Simulation summary

Ba3AlP3 (space group No. 64) / r2SCAN+rVV10 / energy separation between the two highest valence bands 0.00 eV
MgFeVO4 (space group No. 76) / r2SCAN+U / average partial charge on magnesium by Bader partitioning 1.75 e / average partial charge on iron by Bader partitioning 1.89 e / average partial charge on vanadium by Bader partitioning 1.96 e / average partial charge on oxygen by Bader partitioning -1.40 e
Pb2MnReO6 (space group No. 12) / r2SCAN+U / shortest Re–O bond length 1.90 Å / shortest Mn–O bond length 2.15 Å / shortest Pb–O bond length 2.57 Å
C17H14ClFN2O (space group P-1) / r2SCAN+rVV10 / energy separation between the two highest valence bands 0.03 eV
La2CuAl7 (space group No. 115) / DFT (r2SCAN) / 450 nm reflectance 59 % / 550 nm reflectance 62 % / 633 nm reflectance 62 % / 650 nm reflectance 62 %
Sc3CuAg2 (space group No. 123) / DFT (r2SCAN) / imaginary dielectric function ε2 (interband only) at 0.5 eV 75 / imaginary dielectric function ε2 (interband only) at 0.75 eV 24 / imaginary dielectric function ε2 (interband only) at 1 eV 9.9 / imaginary dielectric function ε2 (interband only) at 1.25 eV 8.2 / imaginary dielectric function ε2 (interband only) at 1.5 eV 7.1 / imaginary dielectric function ε2 (interband only) at 2 eV 6.6
Rh2NiAl (space group No. 123) / DFT (r2SCAN) / real permittivity ε′ at 633 nm -4.6 / imaginary part of the dielectric constant at a wavelength of 633 nm 27
Tb2Pd2Pb (space group No. 127) / DFT (r2SCAN) / 450 nm reflectance 52 % / 550 nm reflectance 48 % / 633 nm reflectance 51 % / 650 nm reflectance 51 %
Cu2Fe3Sn(PO4)6 (space group No. 1) / r2SCAN+U / calculated energy gap 0.9 eV
ScNi4Sn6 (space group I-42m) / DFT (r2SCAN) / 450 nm reflectance 53 % / 550 nm reflectance 57 % / 633 nm reflectance 57 % / 650 nm reflectance 56 %
Zr4CuP (space group No. 124) / DFT (r2SCAN) / imaginary dielectric function ε2 (interband only) at 3 eV 12 / imaginary dielectric function ε2 (interband only) at 5 eV 8.1
PtCrTaO6 (space group No. 102) / r2SCAN+U / Pugh ratio (K/G) 2.43 / longitudinal wave velocity 6.54 km s⁻¹ / S-wave velocity VS 3.37 km s⁻¹ / Debye sound velocity vD 3.77 km s⁻¹ / Debye temperature (ΘD) 507 K / minimum phonon thermal conductivity 1.5 W/mK
Gd4GeO8 (space group Pnma) / DFT (r2SCAN) / EFG tensor eigenvalue Vzz for Ge 3.19 ×10²¹ V/m² / electric field gradient asymmetry η at the germanium nucleus 0.20 / Ge quadrupolar coupling magnitude 15.1 MHz / highest-frequency Ge NQR line 2.51 MHz
BiTeO4F (space group C2/m) / DFT (r2SCAN) / n(Bi 6s) per atom summed over filled states 1.8 / barycentre of the filled part of the Bi 6s band referenced to the valence band edge Ev -7.40 eV / n(Bi 6p) per atom summed over filled states 1.1 / barycentre of the filled part of the Bi 6p band referenced to the valence band edge Ev -4.13 eV / n(Te 5s) per atom summed over filled states 0.7 / barycentre of the filled part of the Te 5s band referenced to the valence band edge Ev -8.73 eV
Ca5CuAu2 (space group No. 55) / DFT (r2SCAN) / E_f -0.4 eV atom⁻¹
K2Al2Si3O10 (space group No. 43) / DFT (r2SCAN) / hole effective mass along the c axis 2.1 m₀ / mh* (∥ b) 7.9 m₀ / effective hole mass parallel to a 8.7 m₀
K2CuMgBr5 (space group No. 36) / r2SCAN+rVV10 / shortest Cu–Br bond length 2.35 Å / shortest Mg–Br bond length 2.61 Å / shortest K–Br bond length 3.17 Å
RbNaFe2Cl6 (space group C2/c) / r2SCAN+U+rVV10 / shortest Fe–Cl bond length 2.27 Å / shortest Na–Cl bond length 2.75 Å / shortest Rb–Cl bond length 3.28 Å
Hf4IrCu (space group Cmmm) / DFT (r2SCAN) / 450 nm reflectance 55 % / 550 nm reflectance 55 % / 633 nm reflectance 53 % / 650 nm reflectance 54 %
CaMoSbO6 (space group No. 15) / r2SCAN+U shifted to the HSE06 gap / calculated onset–gap separation (E_onset − E_gap) 0.64 eV / optical absorption edge at 10 μm⁻¹ (direct transitions only) 4.02 eV / coefficient of direct absorption for 589 nm light 0.48 per μm / ideal PCE at 0.5 μm absorber thickness (direct transitions only) 12.7 %
HfZrTiAl (space group I-4m2) / DFT (r2SCAN) / EFG tensor eigenvalue Vzz for Hf -1.54 ×10²¹ V/m² / electric field gradient asymmetry η at the hafnium nucleus 0.33 / Hf quadrupolar coupling magnitude 125 MHz / highest-frequency Hf NQR line 26.6 MHz / EFG tensor eigenvalue Vzz for Zr -3.80 ×10²¹ V/m² / electric field gradient asymmetry η at the zirconium nucleus 0.00
Mn2OF3 (space group No. 63) / r2SCAN+U / n(Mn 3d) per atom summed over filled states 5.0 / barycentre of the filled part of the Mn 3d band referenced to the valence band edge Ev -3.32 eV / n(O 2p) per atom summed over filled states 5.1 / barycentre of the filled part of the O 2p band referenced to the valence band edge Ev -3.37 eV / n(F 2p) per atom summed over filled states 5.7 / barycentre of the filled part of the F 2p band referenced to the valence band edge Ev -5.35 eV
schaurteite (Ca3Ge(SO4)2(OH)6·3H2O) / r2SCAN shifted to the HSE06 gap / optical absorption edge at 1 μm⁻¹ (direct transitions only) 7.66 eV / calculated onset–gap separation (E_onset − E_gap) 0.88 eV / optical absorption edge at 10 μm⁻¹ (direct transitions only) 8.46 eV / coefficient of direct absorption for 589 nm light 0.00 per μm / ideal PCE at 0.5 μm absorber thickness (direct transitions only) 0.0 %
TiAtCl2 (space group No. 38) / r2SCAN+U+rVV10 / conduction-band density-of-states effective mass 15 m₀ / conduction-band effective DOS at 300 K 1.4e+21 cm^-3 / energy of the next same-spin conduction band above the lowest conduction band 0.00 eV / effective mass of a hole (m*h) 3.0 m₀ / density-of-states mass md* for holes 5.2 m₀ / effective valence band density of states (300 K) 3e+20 cm^-3